We ran DD-r2SCAN on the Fᵢ–Ge_{Si} pair in diamond cubic elemental silicon (Fd3̄m) (N↑ − N↓ equivalent to 1 μB at q = 0 and 0 μB at q = -1, higher-lying local minimum at q = 0) (remark: one charge is never the lowest (negative U); the pair isn't bound at some charges) and found that its offset ΔQ of the potential energy curve minima for charge states 0 and -1 is 1.22 amu^½ Å and its max. atomic displacement, 0/-1 is 0.10 Å.
When the reaction AlCpI2* → AlI2* + (Cp)* on Al/Cu-terminated η2-CuAl(001) (axes b < c < a) is calculated with RPBE//rev-vdW-DF2, the apparent activation barrier, referenced to the gas-phase reactant is 0.00 eV.
We ran HSE06 (partly with r2SCAN force constants) + T-matrix and Boltzmann transport on the point defect Clᵢ in wurtzite gallium mononitride (q = +1, defect density 1×10²⁰ cm⁻³, without phonon-carrier scattering) (remark: the same calculation in r2SCAN missed its lab check on dopants that give free carriers; the defect's scattering is probably a little low; rough, as a distortion around the defect is nearly unstable) and found that its avg. phonon-defect scattering rate (ΔIFC only, f = 1 THz) is 19 ns⁻¹, its avg. phonon-defect scattering rate (ΔIFC only, f = 1.5 THz) is 410 ns⁻¹, its avg. phonon-defect scattering rate (ΔIFC only, f = 2 THz) is 73 ns⁻¹, its avg. phonon-defect scattering rate (ΔIFC only, f = 3 THz) is 25 ns⁻¹, its avg. phonon-defect scattering rate (ΔIFC only, f = 4 THz) is 68 ns⁻¹ and its avg. phonon-defect scattering rate (ΔIFC only, f = 6 THz) is 84 ns⁻¹.
We ran RPBE on rescaled r2SCAN geometries on C bound to a monovacancy in Hf (hafnium metal) (P6₃/mmc) (carbon with 6 Hf in its first coordination shell) (remark: not checked against measurements; a site further from the vacancy may bind it more) and found that its Eb of interstitial C to the vacancy (no ZPE, Eb > 0 for attraction) is -0.06 eV and its Eb(C–vacancy) for interstitial C (positive = bound, incl. r²SCAN ZPE) is -0.06 eV.
When the reaction SnH3* + H* → SnH2* + H2(g) (elimination from an adsorbed fragment; the group's H leaves with the other site's H) at the two atoms of one dimer (Ge-SnH3 and Ge-H) on otherwise H-passivated Ge(001)-2×1 surface (A = 2.56 nm² per surface cell) is calculated with transition-state theory on HSE06-D3(BJ)//r2SCAN+rVV10 (remark: not checked against measurements), the log10[k(300 °C)/s⁻¹] is -0.5, the log10[k(400 °C)/s⁻¹] is 1.7 and the log10[k(500 °C)/s⁻¹] is 3.2.
When a Zn atom (bonded to 4 O; 3.58 Å from the defect) at an O vacancy (charge +2; the missing O was bonded to 1 In and 2 Zn; nearest metals Zn at 2.0 Å, In at 2.1 Å, Zn at 2.4 Å, Zn at 3.4 Å and Zn at 3.4 Å) in indium zinc oxide (amorphous, 1 In per 1 Zn) is calculated with r²SCAN (remark: not checked against measurements; a learned potential made the glass; includes a lasting rearrangement of the glass; without the cell's charged background, about 0.2 eV higher per unit of positive charge; with the core hole its sign may differ), the Zn 1s binding energy shift without final-state effects, relative to the Zn average in the defect-free film is 0.08 eV and the initial-state zinc 1s core-electron binding energy minus that of the same atom without the defect is -0.02 eV.
When a Ge dangling bond (backed by three Ge) near the interface of GeO2 on Ge(001) (1.5 Å into the Ge from interface 2, total charge -1, reaction: Ge-H → H in one of that atom's back bonds) is calculated with HISS (remark: one path at one site in one model; not checked against measurements), the activation energy for the reverse reaction, Ea,r is 0.28 eV.
When Ir(acac)(CO)2 adsorbed on Ir(100) (acac: acetylacetonate) is calculated with RPBE//rev-vdW-DF2 (remark: the same calculation in rev-vdW-DF2 missed its lab check), the adsorption energy (negative values indicate binding) is -1.04 eV and the formation energy relative to Ir(s), CH₄(g), H₂O(g) and H₂(g) is 9.34 eV.
When a C atom (bonded to 3 H and N; C-N 1.46 Å; one of 2 alike) of intact adsorbed Hf(NEtMe)4 on fluorinated (1̄11) face of monoclinic-phase HfO₂ carrying 18.3 fluorine atoms per square nanometer (adsorption density 0.76 nm⁻²) is calculated with r2SCAN+rVV10 (remark: the surface is metastable, as it has a lower form; a bond of the surface opens), the shortest C–H bond is 1.09 Å, the maximum bond distance r_max(C–H) is 1.10 Å and the height z (z = 0 at the top heavy atom of the adsorbate-free surface) is 1.6 Å.
When an O atom (bonded to 1 In, 1 Ga and 1 Zn; 3.30 Å from the defect) at an O vacancy holding one H (charge -1; as H on metal; the missing O was bonded to 2 In and 2 Zn; nearest metals Zn at 1.8 Å, Zn at 1.9 Å, In at 2.4 Å, In at 3.1 Å and Zn at 3.5 Å) in amorphous indium gallium zinc oxide with an atomic ratio of In:Ga:Zn = 2:1:3 is calculated with r²SCAN (remark: not checked against measurements; a learned potential made the glass; the structure isn't a minimum in HSE06; it may ionize in a larger cell; metals trap two of the electrons, and in HSE06 such forms are almost never as stable as charge +1; without the cell's charged background, about 0.2 eV higher per unit of positive charge; with the core hole its sign may differ), the O 1s binding energy shift without final-state effects, relative to the O average in the defect-free film is -0.03 eV and the initial-state oxygen 1s core-electron binding energy minus that of the same atom without the defect is 0.06 eV.
When an O atom (neighbours Ga at 1.97 Å (which has 5 O), In at 2.15 Å (5 O), Ga at 2.15 Å (6 O), In at 2.28 Å (6 O)) in indium gallium oxide (amorphous, 1 In per 2 Ga) (quenched structure 1, no defects, broadening of 1 eV, energy axis shifted so the ZnO peak matches experiment) is calculated with r2SCAN with a full core hole (remark: not checked against measurements; a learned potential made the glass), the O K-edge XANES peak height (absolute cross section, peak 1 of 4) is 1.01 Mb, the X-ray absorption cross-section σ at the 2nd of 4 O K-edge peaks is 1.04 Mb, the O K-edge XANES peak cross-section (peak 3 of 4) is 0.62 Mb and the O K-edge absorption cross section at the 4th of 4 peaks is 0.52 Mb.
We ran ωB97M-V//ωB97X-D3(BJ) on the gas-phase dissociative ionization e⁻ + Si(OMe)3(dmae) → Si(OMe)2(dmae) + OCH3⁺ (rearranged) + 2 e⁻ (dmae: 2-dimethylaminoethoxo) (remark: not checked against measurements) and found that its reaction threshold energy from thermochemistry at 0 K is 12.36 eV.
When interstitial P diffusion in TaN (tantalum(III) nitride) (P6̄2m) (parallel to [001], the direction of highest diffusivity, at equilibrium P replaces one N and pushes it off its site) is calculated with r2SCAN + harmonic transition-state theory (remark: not checked against measurements; the small cell strains the interstitial, raising its energy; the small cell strains the saddle, raising its energy; one saddle of the network is mostly a move of host atoms, with an assumed prefactor; a lower path may have been missed; most of the impurity would be trapped at vacancies, so a measured diffusivity would be lower), the log10 diffusivity (m²/s, T = 100 °C) is -71.5, the log10 diffusivity (m²/s, T = 400 °C) is -42.9, the log10 diffusivity (m²/s, T = 800 °C) is -29.7, the activation energy for diffusion from the Arrhenius slope at 400 °C is 4.74 eV and the log10 of the diffusion pre-exponential factor D0 (m²/s) at 400 °C is -7.4.
We ran LAK on r2SCAN geometries on an O atom (bonded to 1 In, 2 Ga and 1 Zn; 2.91 Å from the defect) at an O vacancy (charge +2; the missing O was bonded to 1 In and 2 Ga; nearest metals In at 2.4 Å, Ga at 2.4 Å, Zn at 2.7 Å, Zn at 2.8 Å and Zn at 3.0 Å) in amorphous In-Ga-Zn oxide (In:Ga:Zn = 1:2:1) (remark: such values missed their lab check; a learned potential made the glass) and found that its ¹⁷O NMR quadrupolar coupling parameter C_Q is -1.34 MHz.
We ran HSE on As on Si's site next to Sc on Si's site in 4H-SiC (P63mc) (in its lowest form at each charge) (remark: not checked against measurements) and found that its relaxation volume in charge state 0 is 11.6 Å³, its dE_f/dε for biaxial strain in the (001) plane, tension positive, q = 0 is -355 meV/% and its ∂E_form/∂ε for [100] uniaxial loading with free lateral relaxation, tensile strain positive, charge 0 is -140 meV/%.
We ran HSE on the point defect Ni_{Y} in cubic yttrium sesquioxide (Ia3̄) (at the Y site with 6 O neighbors (average distance 2.28 Å), spin moment 1 μB in the +2 charge state and 0 μB in the +1 charge state, with the +2 charge state in a metastable structure) (remark: the same atoms are lower as another defect; such values missed their lab check) and found that its effective vibrational energy ħΩ of the charge +2 state along the +2/+1 configuration coordinate is 30 meV, its relaxation energy in charge state +1, from the equilibrium geometry of charge state +2 is 1.38 eV, its Huang-Rhys parameter for charge state +1, from the relaxed geometry of charge state +2 is 37, its effective vibrational energy ħΩ of the charge +1 state along the +2/+1 configuration coordinate is 33 meV and its free-to-bound emission linewidth at 0 K (electron capture in charge state +2) is 0.60 eV.